{"compound": "methylated amorphous SiO2 (a model of SiOCH), with 2.8 Si-CH3 and 1.4 OH per nm²", "system": "reaction O-H* + Ru(PhEt)(Et-chd) → O-Ru(PhEt)(Et-chd·H)* (Ru(PhEt)(Et-chd) = (1-ethyl-1,4-cyclohexadiene)(ethylbenzene)ruthenium) at a full inhibitor layer of butylphosphonic acid (bound by BuPO3H2 + OH* → PC4H10O3* + H2O; 0.7 per nm²), 1.45 nm² cell", "method": "r²SCAN+rVV10", "remark": "one patch of a glass that a learned potential made; the slab may have a lower form", "Bader charge of the reacting O atom at the transition state [e]": -1.57, "Bader charge of the reacting H atom at the transition state [e]": 0.17, "Bader charge of the reacting Ru atom at the transition state [e]": 0.81, "Bader charge of the reacting C atom at the transition state [e]": -0.11}